{"formula": "Ca1 In4 Ir1", "sg": "Pmma, orthorhombic", "case": "holes", "xc": "r2SCAN+SOC", "remark": "The undoped crystal's own electrons and holes change the coefficient by 10 μV/K or more up to 10²¹ per cm³ at 300 K, up to 10²¹ at 600 K and up to 10²¹ at 900 K, and the second set's often at heavier doping and lower temperature too. Those values hang on the overlap, and on giving electrons and holes the same relaxation time. HSE06 gives these bands no gap", "thermopower S with 1e+18 carriers/cm³ at 900 K [μV/K]": 5, "thermopower S with 1e+19 carriers/cm³ at 900 K [μV/K]": 5, "thermopower S with 1e+20 carriers/cm³ at 900 K [μV/K]": 4, "thermopower S with 1e+21 carriers/cm³ at 900 K [μV/K]": 2}